We ran r²SCAN+rVV10 on CuAt (I4/m) and found that its pressure derivative of the band gap is -3.1 meV/GPa, its calculated change in band gap per unit volumetric strain is 0.04 eV, its calculated change in the smallest direct energy gap per unit volumetric strain is 1.10 eV and its inverse volume compressibility is 14.4 GPa. When C7H13ClOPdS (P-1) is calculated with r²SCAN+rVV10, the pressure derivative of the band gap is -51.0 meV/GPa, the calculated change in band gap per unit volumetric strain is 0.71 eV, the calculated change in the smallest direct energy gap per unit volumetric strain is 0.75 eV and the inverse volume compressibility is 13.9 GPa. When Co3O2F4 (P-1) is calculated with r²SCAN+U, the pressure derivative of the band gap is -26.8 meV/GPa, the calculated change in band gap per unit volumetric strain is 3.36 eV, the calculated change in the smallest direct energy gap per unit volumetric strain is 3.25 eV, the d ln μ/d ln V of the magnetic moment μ is 0.20 and the inverse volume compressibility is 125 GPa. When SmEuCuS3 (Pnma) is calculated with r2SCAN meta-GGA (remark: 4f levels left out; 4f moments left out), the pressure derivative of the band gap is -7.5 meV/GPa, the calculated change in band gap per unit volumetric strain is 0.44 eV, the calculated change in the smallest direct energy gap per unit volumetric strain is 0.42 eV, the d ln μ/d ln V of the magnetic moment μ is 0.05 and the inverse volume compressibility is 58.0 GPa.